DFT results

Ti3MnCo4 in Im-3m by r2SCAN meta-GGA => energy of formation -0.38 eV per atom